Calculated properties

According to HSE06 ΔSCF on r2SCAN+rVV10 geometries, an O atom (in Br2HHfO; bonded to H and Hf; donating an H bond to O) of the adsorbed product of the step O-HfBr3* + H2O → O-HfBr2(OH)* + HBr (earlier: HfBr4 binds at O-H and loses Br as HBr) on (101)-oriented α-cristobalite SiO2 with a single-silanol surface concentration of 4.9 × 10¹⁴ cm⁻² (surface concentration Γ = 0.61 nm⁻²) (remark: not checked against measurements; the product may have lower forms) has a ΔBE(O 1s) vs. gas-phase H2O (reference O bonded to 2 H) of -2.97 eV.
At the r2SCAN on HSE06 geometries level, antisite Zn on the Ga sublattice in indium gallium zinc oxide (InGaZnO4) (P2/m) (Ga and Zn ordered in rows, charge 0, spin 1/2, about Cs symmetry, nucleus: In with 6 O at 2.15 to 2.25 Å, 3.15 Å from the atom with the most spin) (remark: the isotropic part lacks core polarization) shows an isotropic hyperfine coupling constant a_iso for ¹¹⁵In of -18.7 MHz and a ¹¹⁵In dipolar hyperfine coupling T (A∥ = A_iso + 2T) of -0.34 MHz.
At the harmonic transition-state theory on rev-vdW-DF2 level, the elementary step BHCl* + * → BH* + Cl* on Mo(110) (remark: this method missed its lab check on barriers) shows a 200 °C forward rate constant, log10(k/s⁻¹) of 9.5, a 300 °C forward rate constant, log10(k/s⁻¹) of 10.0, a 400 °C forward rate constant, log10(k/s⁻¹) of 10.4 and a log₁₀(k_−1/s⁻¹), reverse step, per site with θ = 1 for each reacting adsorbate, T = 300 °C of 3.4.
According to ωB97X-D3(BJ), gaseous SiMe3(iPr) (name: isopropyltrimethylsilane) has a zero-point energy E_ZP of 5.600 eV.
At the B3LYP-D4/C-PCM level, the aqueous cleavage of the Al-O bond of Al(OH)2(H2O)-OSi(OH)3 (a cluster model of a silicate of Al) by water (helped by NH3) (3 additional explicit water molecules, 1 M etchant, hydrolysis) (remark: this method missed its lab check; the metal has fewer neighbors than in many solids, so may react far more easily than its film; the metal may hold too few waters; ωB97M-V's barriers on metals are below measured ones; forms with a further bridge, which can be much lower, were left out) shows a G(top) − G(bottom) at 25 °C for the two points that set the ωB97M-V barrier of 87.6 kJ mol⁻¹.
At the DFT (r2SCAN) level, C-doped Σ11 (113)[1-10] symmetric tilt grain boundary in fcc Rh (area per solute atom of 0.84 nm²) (remark: this method missed its lab check) shows an impurity segregation energy at the preferred site with respect to an interstitial position in bulk Rh (negative = exothermic) of -0.30 eV.
At the r2SCAN ΔSCF level, a Ti substitutional on Hf neighboring a H interstitial defect in m-hafnium(IV) oxide (charge +1, atom: Hf with 7 O at 2.06 to 2.21 Å and 1 H at 2.46 Å, 2.5 Å from the defect) (remark: such values missed their lab check, which had only other elements; the frozen core may make Hf's shifts 10 to 20% too large) shows a ΔE_B(Hf 4f) relative to the perfect crystal of 0.41 eV, an initial-state Hf 4f binding-energy shift with respect to the pristine crystal of 0.41 eV and a final-state relaxation contribution to the Hf 4f BE shift from the perfect-lattice value of 0.00 eV.
At the r2SCAN+rVV10 level, the reaction N-H* + HfCl4 → N-HfCl3* + HCl at a full inhibitor layer of acetic acid (bound by AcOH + NH2* → C2H3O2* + NH3; 4.3 per nm²) on a-Si3N4 with 4.3 NH2/nm² and 4.3 NH/nm² (cell footprint 1.16 nm²) (remark: one patch of a glass that a learned potential made; the slab has a lower form) shows a Bader partial charge on the reacting H atom in the transition-state structure of 0.43 e, a Bader partial charge on the reacting Hf atom in the transition-state structure of 2.51 e and a Bader partial charge on the reacting Cl atom in the transition-state structure of -0.56 e.
According to DFT (r2SCAN), S impurity at a Σ19 [1-10](331) symmetric tilt GB in fcc Cu (minimum-energy interstitial configuration, one solute per 1.11 nm²) (remark: this method missed its lab check) has a segregation energy relative to a substitutional site in bulk Cu (negative = favorable segregation) of -0.66 eV.
According to r2SCAN+rVV10//rev-vdW-DF2, the reaction CHNC(CH3)NC* → CNC(CH3)NC* + H* on Ru(10-15) (remark: the same calculation in rev-vdW-DF2 missed its lab check) has an intrinsic activation energy of the surface step, from the adsorbed reactant of 0.53 eV.
According to rev-vdW-DF2//r2SCAN+rVV10, the reaction Ru(tmm)(CO)3 → C7H5O3Ru* + H* (by C-H scission; Ru(tmm)(CO)3 = tricarbonyl(trimethylenemethane)ruthenium) at a full inhibitor layer of ethanol (bound by EtOH → C2H5O* + ½ H2; 6.7 per nm²) on bare W(110) (1.48 nm² cell) (remark: not checked against measurements; the inhibitors move aside, over an unknown barrier; the top may be a constrained point on the way into the layer) has a ΔE‡ relative to the separated reactants of 3.60 eV and a change in transition-state energy on inhibition, inhibited minus uninhibited, most favourable site on each surface of 8.60 eV.
According to rev-vdW-DF2, CH3I on Si-terminated TaSi2(10-12) has a change in zero-point energy upon adsorption of 0.01 eV, a Bader net charge Q_ads of 0.01 e, an adsorbate-induced work function change, one adsorbate per 1.53 nm² of -0.55 eV and a largest harmonic frequency of the adsorbed species of 3101 cm^-1.
According to rev-vdW-DF2, atomic H adsorbed on Al-terminated RuAl(100) precovered with 20.5 O per nm² (1.07 nm² cell) (remark: the surface itself rearranges; an adsorbed state may be short-lived; the layer has a lower arrangement that the search missed; may include a further rebuilding of the surface) has a d_min(H–Ru), adsorbate H to surface Ru of 1.79 angstrom.
According to ωB97M-V//ωB97X-D3(BJ), the gas-phase dissociation Co(allyl)⁻ → Co + allyl⁻ (remark: not checked against measurements; a ground state's spin is unsure) has a ΔE_diss(0 K) of 2.12 eV.
According to rev-vdW-DF2//r2SCAN+rVV10, the etch step (*Si)GeF3 + F(g) → *Si• + GeF4(g) (F• breaking the last Ge-Si back bond, from the Ge side) on Si(111) whose top-layer Si atoms each carry one H (simulation cell with a 1.15 nm² cross-section parallel to the surface) (remark: not checked against measurements) has a reaction energy at infinite separation of both reactants and products of -2.27 eV.
According to r2SCAN + Boltzmann transport with a constant mean free path, Cu2GeLi (Fm-3m) (cell and coordinates from the r²SCAN meta-GGA) (remark: this method missed its lab check) has an apparent charge-carrier density from the modulus of the mean Hall constant at 295 K of 3.92 ×10²² cm⁻³ and a μ_H/λ at 295 K (mean free path λ in nm) of 1.70 cm² V⁻¹ s⁻¹.